formula  space group  theory  remark  result
Hg2 Mg1 Se2 Te1  Imm2  DFT-PBEsol  -  ΔH_f -0.45 eV per atom
Ba2Mg3Ge (barium magnesium germanide)  R-3m  HISS  without LO-TO splitting  top zone-centre optical mode 274 1/cm
NiSi (nickel silicide)  Pmmn  TPSS  -  near-Fermi-level density of states (DOS, window half-width ≈ 0.2 eV) 0.276 states/eV per atom; mean Fermi velocity ⟨v_F⟩ 5.903 10⁵ m/s
Ag2ZnPbTe4 (silver zinc lead telluride)  I-4  N12  -  near-Fermi-level density of states (DOS, window half-width ≈ 0.2 eV) 0.193 states/eV per atom